Crystal  Space group  System  Method  Remark  Result
L10 GaMn  #123  -  DFT-r2SCAN  -  degree of current spin polarization (negative when minority-spin dominated) 0.00 %; smallest principal value of the plasma frequency tensor 3.12 eV; highest Drude plasma frequency along any direction 4.57 eV; resistivity × mean free path (ρλ) 19.1 10⁻¹⁶ Ω m²; resistivity × electron MFP, best axis 12.3 10⁻¹⁶ Ω m²; worst-axis ρλ product 26.3 10⁻¹⁶ Ω m²
wolframite WNiO4  -  (010) facet  DFT-r2SCAN  -  surface energy 0.78 J m⁻²
BeHg3Te4  #215  (331) facet  DFT-r2SCAN  -  surface energy 0.26 J m⁻²
MnIrCl6  C2  -  DFT-r2SCAN  -  mean atomic volume 23.9 Å³ per atom
VZn2O4  #74  -  Boltzmann equation in r2SCAN+U  without scattering by spins  κL,max/κL,min at 300 K from the r²SCAN+U phonon BTE 1.50; lattice thermal conductivity along the least conductive direction at 300 K (BTE, r2SCAN+U) 5.78 W m⁻¹ K⁻¹; average lattice thermal conductivity at 300 K (r2SCAN+U) 6.84 W m⁻¹ K⁻¹
AgCuZnSiTe4  I-4  -  r2SCAN+rVV10  -  static k value 12.7
W3Ba2O10  #12  -  r2SCAN+rVV10  -  density ρ 8.17 g/cm3; formation energy ΔEcp relative to the most competing phases 32 meV per atom; cohesive energy (E_coh) 6.59 eV per atom; Fermi-level density of states 0.05 per eV per atom
AlMnGeO5  #58  -  r2SCAN+U  -  shear modulus 65 GPa; elastic modulus 167 GPa
Cr3SiB4  #47  -  DFT-PBEsol  -  magnetic moment 0.00 Bohr magnetons per atom
CuHf2Ge2  #127  -  DFT-r2SCAN  -  mean atomic volume 16.9 Å³ per atom
TaCaO2N  #26  (010) facet  DFT-r2SCAN  -  IP 5.42 eV
AlY3Se6  #36  -  DFT-r2SCAN  -  a-axis lattice thermal conductivity at 300 K (r2SCAN, phonon BTE) 2.34 W m⁻¹ K⁻¹; lattice thermal conductivity along the b axis at 300 K (BTE, r2SCAN) 1.65 W m⁻¹ K⁻¹; r2SCAN BTE lattice thermal conductivity along c at 300 K 2.45 W m⁻¹ K⁻¹; mean free path above which phonons carry half of the heat at 300 K (Boltzmann transport, r²SCAN) 35.4 nm; isotopically pure average lattice thermal conductivity at 300 K (r2SCAN, BTE) 2.17 W m⁻¹ K⁻¹; r2SCAN BTE 4ph share of heat-carrying phonon scattering at T = 300 K 5.0 %
AgBe2AlTe4  I-42m  -  HSE06+D3  -  formation energy per atom -0.37 eV per atom
KMn3O6  C2/c  -  Boltzmann equation in r2SCAN+U  -  wave-like tunneling fraction of the lattice thermal conductivity at 300 K from the Boltzmann transport equation with r2SCAN+U 10.14 %; mean phonon Γ/ω at 300 K (r2SCAN+U BTE) 1.36 %
AlTi4N3  P63/mmc  -  DFT-r2SCAN  -  second-highest principal plasma energy divided by the highest 0.96; solar absorptance of a flat surface 39 %; visible light transmittance of a film 10 nm thick 22 %; localised surface plasmon Q factor (−ε1/ε2) for 633 nm light 0.354; R at 633 nm 66 %; variation of reflectance R with polarisation at 633 nm 10 points
Y10Ge3Si3  P-62m  (10-12) surface  DFT-r2SCAN  -  surface energy 1.17 J m⁻²
PtCuTe4  #10  -  r2SCAN+rVV10  -  magnetic moment 0.00 Bohr magnetons per atom
AgGdTe2  #113  -  PBEsol, on the structure from r2SCAN, of the electrons alone, at long wavelengths  -  birefringence δ 0.150; refractive index 3.531
Mo3Nb4Ti  #123  -  DFT-PBEsol  -  resistivity of a square wire of width 8 nm at 300 K 20.9 μΩ-cm
BiNiSe  P213  (110) surface  DFT-r2SCAN  -  surface energy 0.59 J m⁻²
NbTa4Ge3  #140  -  DFT-r2SCAN  -  shear modulus 118 GPa; elastic modulus 297 GPa
Sn3SrSe4  #166  -  r2SCAN+rVV10  -  formation energy per atom -0.89 eV per atom
As4Se3  Pnma  -  r2SCAN+D3  -  Raman shift of the strongest line above 50 cm⁻¹ 235 1/cm; dS/dΩ of the strongest Raman line with ω > 50 cm⁻¹ 11750.9 10⁻⁹ per cm and steradian; total Raman efficiency S_tot for shifts above 50 cm⁻¹ without LO lines 23183.0 10⁻⁹ per cm and steradian; integrated intensity of the strongest Raman mode normalized to the total spectral area 51 %; maximum zone-center phonon frequency without the nonanalytic correction 279 1/cm
SnIn2Fe8  #12  -  DFT-r2SCAN  -  magnetic moment 1.91 Bohr magnetons per atom
bilayer Ruddlesden-Popper Mo2Sr3O7  -  -  DFT-r2SCAN  -  optical transmission window width above the lowest-energy plasmon 0.15 eV; chroma C* 56; lightness L* 63; color coordinate a* 19; b* 53; minimum ħω_p over polarizations 0.57 eV
FeV3(PO4)6  R3  -  Slack's formula on r2SCAN+U's elastic constants  -  κ_lat at 300 K from Slack's equation 4.79 W m⁻¹ K⁻¹
Bi2Ba2O2Te3  #12  -  r2SCANh  -  static k value 46.4
Mg3Si9B36C  #160  -  DFT-r2SCAN  -  mean atomic volume 9.8 Å³ per atom
Ti4C3N  R-3m  spin-orbit: if heavy  DFT-r2SCAN  -  minimum over directions of the phonon-limited resistivity ρ at 300 K (r2SCAN, with SOC correction if any) 11.96 μΩ-cm; maximum-to-minimum directional resistivity ratio from r2SCAN with any spin-orbit coupling correction 1.67; phonon-limited resistivity at 77 K from the Ziman formula (r2SCAN, including any spin-orbit correction) 0.58 μΩ-cm; temperature coefficient of the phonon-limited resistivity at 300 K (r2SCAN, with any spin-orbit correction) 0.522 % per K; electron momentum relaxation time at 300 K (Drude model) 18.13 fs; unscreened plasma frequency ωp from the r²SCAN functional 4.42 eV
chalcopyrite ZnGeP2  #122  -  r2SCAN+rVV10 with independent particles and HSE06's gap, where absorption reaches 1 per μm  by direct transitions alone, 0.60 eV above the indirect gap  optical absorption edge taken at α = 1 μm⁻¹ 2.47 eV
GaSr2N  #62  -  DFT-HSE06  -  calculated VBM–CBM gap 0.00 eV
ZrGe2O6  #162  -  an optimally tuned hybrid (PBE-based)  -  optimally tuned αSR 26.1 %; position variance ⟨r²⟩ − ⟨r⟩² of the tuning Wannier function 0.92 Å²